Simulation summary

At the HISS level, a germanium dangling bond back-bonded to three O atoms with an H atom added, near the interface of GeO<sub>2</sub> on germanium(111) (5.9 Å deep in a-GeO<sub>2</sub>, measured from interface 2) (remark: one site in one model; a lower structure may be missing; not checked against measurements) shows a binding energy (positive if bound) relative to a free H atom (charge 0 before and after) of 3.76 eV and a binding energy (positive if bound) relative to a free H atom (Fermi level at the CBM of Ge) of 3.63 eV. At the RPBE on r2SCAN geometries level, the recoil ejection of Cl from the surface of HCl-treated Si(110) (starting termination of one H per top Si, uptake of 4.8 HCl per nm²) (topmost Cl, bonded to 1 surface Si atom, initial velocity along the outward normal, 1.25 nm² supercell, T = 0 K) (remark: the same calculation in r2SCAN missed its lab check on differences between elements' cohesive energies) shows a frozen-atom removal energy (to take neutral Cl far away with every atom frozen) of 4.22 eV. According to HSE06 ΔSCF on r2SCAN+rVV10 geometries, an O atom (bonded to C, and to Zr of the surface; O-C 1.19 Å, O-surface Zr 2.37 Å) of intact adsorbed CoCp(CO)2 on ZrO<sub>2</sub>(-111) (monoclinic, clean surface) (surface coverage 0.75 nm⁻²) (remark: its lab check passed, but had no case like this; less sure, as electrons probably drifted into a level that the hole pulls down) has a core-level O 1s binding energy (from the vacuum level of the adsorbate-free surface, calibrated to one measured line) of 538.01 eV and a core-level O 1s binding-energy shift (relative to the substrate's own line) of 2.83 eV. According to DD-PBE0 on HSE06 geometries, an oxygen divacancy in θ-Al<sub>2</sub>O<sub>3</sub> (charge -1, spin 1/2, on the O site with 3 Al at a mean 1.83 Å and the O site with 3 Al at a mean 1.79 Å, about C1 symmetry, nucleus: O with 3 Al at 1.79 to 1.87 Å, 4.2 Å from the atom with the most spin) has an isotropic ¹⁷O hyperfine coupling a of -38.2 MHz, an axial ¹⁷O hyperfine coupling b (A∥ = a + 2b) of -3.01 MHz, a quadrupole coupling eQVzz/h of ¹⁷O of 2.52 MHz and a net spin on the atom (in its Voronoi cell) of 0.024 electrons. According to r2SCAN+rVV10, wurtzite Al<sub>0.67</sub>Sc<sub>0.33</sub>N co-doped with Ca (8.33% of cation sites) and Si (8.33% of cation sites) (zero pressure, single Al<sub>24</sub>Sc<sub>16</sub>Si<sub>4</sub>Ca<sub>4</sub>N<sub>48</sub> SQS realization, uniform (no nucleation or domain walls) switching through the layered hexagonal structure) has a volume per cation site (at the transition state) of 22.73 Å³, a c/a ratio (at the transition state) of 1.256 and a theoretical band gap (at the transition state) of 1.81 eV. According to LAK on r2SCAN geometries, an O atom (neighbours Ga at 1.85 Å (which has 4 O), Ga at 1.90 Å (3 O), In at 2.16 Å (5 O); 2.93 Å from the defect) at an O vacancy (charge 0; the missing O was bonded to 1 In, 1 Ga and 1 Zn; nearest metals Ga at 1.6 Å, Zn at 1.6 Å, In at 1.9 Å, Ga at 3.5 Å and Ga at 3.6 Å) in amorphous InGaZnO<sub>4</sub> generated with a cooling rate of 3 K/ps (remark: such values missed their lab check; a learned potential made the glass) has a quadrupole coupling C_Q of ¹⁷O of 5.37 MHz and a field-gradient asymmetry η of 0.56. At the HSE level, tin on the gallium site paired with a fluorine interstitial defect in GaN (charge +1, spin 1/2, about C1 symmetry, nucleus: N with 4 Ga at 1.93 to 1.96 Å, 2.74 Å from the atom with the most spin) shows a principal ¹⁴N hyperfine value (smallest in size) of 9.55 MHz, a principal ¹⁴N hyperfine value (middle in size) of 9.68 MHz, a principal ¹⁴N hyperfine value (largest in size) of 22.5 MHz and a core-polarization part of the isotropic ¹⁴N hyperfine coupling of -4.14 MHz. At the PBEsol ΔSCF on r2SCAN+rVV10 geometries level, a Cl atom (bonded to W, and to 2 Rh of the surface; Cl-W 2.89 Å, Cl-surface Rh 2.43 to 2.45 Å) of intact adsorbed WOCl4 on bare Rh(111) (coverage 1.01 per nm²) (remark: its lab check passed, but had no case like this; partly dissociated, with a bond stretched by over 18%; at best metastable, as a reacted form is lower) shows a core-level Cl 2p3/2 binding energy (from the Fermi level, calibrated to one measured line) of 198.49 eV. At the HSE level, substitutional beryllium in Ge (most stable geometry for each charge state) shows a change in formation energy at a hydrostatic volume change of -1.5% (charge -2, Fermi level at the valence band top) of -70 meV, a change in formation energy at a hydrostatic volume change of +1.5% (charge -2, Fermi level at the valence band top) of 64 meV, a change in formation energy at -2% biaxial strain in the (001) plane (charge -2, Fermi level at the valence band top) of -332 meV, a change in formation energy at +2% biaxial strain in the (001) plane (charge -2, Fermi level at the valence band top) of -252 meV, a change in formation energy at -1% strain under uniaxial stress along [110] (charge -2, Fermi level at the valence band top) of -166 meV and a change in formation energy at +1% strain under uniaxial stress along [110] (charge -2, Fermi level at the valence band top) of -60 meV. According to r²SCAN, V_Si near the interface of SiO<sub>2</sub> on polar 4H-SiC surfaces (interface model 3) (0.6 Å into the 4H-SiC from interface 1, the Si face, (0001), of 4H-SiC against SiO2, at a site bonded to 3 C + 1 O, Fermi level at the VBM of 4H-SiC, against Si) (remark: one site in one model; the defect moves or rebonds away from this site; includes a wider rearrangement of the stack; its rebonding leaves an atom further out short of a bond; a broken-symmetry spin state; not checked against measurements) has a formation energy (charge +1) of 5.52 eV. According to LC-ωPBE-D3(BJ)/SMD//B3LYP-D4, the oxidation of the Si-C linkage of SiF<sub>3</sub>-CH<sub>2</sub>SiH<sub>3</sub> (a SiC or SiCO cluster model) by H<sub>2</sub>O<sub>2</sub> in aqueous solution (with 3 extra water molecules treated explicitly, 1 mol L⁻¹ etchant, oxidation via a multistep mechanism) (remark: this method missed its lab check) has a Gibbs energy barrier at 25 °C (largest rise from the reactants or any minimum reached first) of 154.3 kJ/mol and a log10 of the Eyring rate per bond in s⁻¹ (25 °C, 1 mol/L of etchant) of -14.2. At the r²SCAN level, oxygen vacancy near the SiO<sub>2</sub>/Si(110) interface (at a depth of 2.6 Å in amorphous SiO<sub>2</sub> from interface 2, 2-fold coordinated by Si) (remark: one site in one model; one charge is only metastable; the carrier is trapped on other atoms nearby; its rebonding leaves an atom further out short of a bond; the same calculation in HSE06 missed its lab check) shows a transition level above valence band of Si (+1/0) of -1.17 eV. According to harmonic transition-state theory on r2SCAN+rVV10//rev-vdW-DF2, the reaction Si3H8* → SiH3SiH2SiH2* + H* on Si-terminated PtSi(011) (axes b < a < c) precovered with 4.4 PF3 per nm² (1.58 nm² cell) (remark: the same calculation in rev-vdW-DF2 missed its lab check on clean surfaces' barriers; the layer has a lower arrangement that the search missed; the search may have missed a lower arrangement of the layer; the saddle is mainly another motion than the bond's breaking) has a log10 of the forward rate constant in s⁻¹ (200 °C) of 7.5, a log10 of the forward rate constant in s⁻¹ (300 °C) of 8.0, a log10 of the forward rate constant in s⁻¹ (400 °C) of 8.4 and a log10 of the reaction probability per collision from the gas (300 °C, if the layer doesn't block it) of -4.7. At the transition-state theory on HSE06-D3(BJ)//r2SCAN+rVV10 with a CCSD(T) cluster correction level, the reaction Ga(CH3)3(g) + H* → Ga(CH3)2* + CH4(g) (exchange with a surface group; the two bonds swap partners) at a surface Ge atom next to Si on H-covered Si(001)-2×1 (2.36 nm² cell) (remark: not checked against measurements) shows a log10 of the rate constant of crossing the barrier in s⁻¹ (from the adsorbed state, 800 °C) of 7.0 and a log10 of the rate constant of crossing the barrier in s⁻¹ (from the adsorbed state, 1000 °C) of 7.8. At the r2SCAN on r2SCAN+rVV10 geometries level, an N atom (in NH2; bonded to 2 H, and to 3 Ta of the surface) of the adsorbed product of the step NH3 → NH2* + H* (NH3 dissociates at a bond to H) on pristine Ta(110) (surface coverage 0.81 nm⁻²) (remark: the product may have lower forms) shows a Bader charge of N (ground state) of -1.49 e, a Bader charge of N (with the core hole, counting its charge) of -1.41 e and an adsorbate's gain of Bader electrons with the core hole (which overstates the charge transfer) of 0.54. At the ωB97X-D3(BJ) level, the first-order saddle point on the gas-phase protolysis pathway from GeHI<sub>3</sub> + HI to GeI<sub>4</sub> + H<sub>2</sub> (on the S = 0 spin surface) shows a H-H distance (forming bond) of 0.91 Å and a H-H Mayer bond order (forming bond) of 0.46.